Simulation summary

Formula, System, Method, Remark, Product energy minus the sum of the isolated reactant energies [eV]
amorphous Si3N4 with 4.3 NH2 and 4.3 NH per nm², "etch step (*N)3Si(NH2) + HF(g) → (*N)2SiF(NH2) + *NH (HF breaking the Si-N back bond, with a neighbouring group of the surface as the proton's relay), at the Si that starts bonded to N at 1.72, N at 1.75, N at 1.77 and N at 1.77 Å, whose 1.77 Å bond breaks, 1.16 nm² cell", RPBE//r²SCAN+rVV10, "not checked against measurements; its edge-sharing tetrahedra may be unusually reactive; one patch of a glass that a learned potential made; one site of one small amorphous model; the surface is metastable, as it has a lower form", -0.61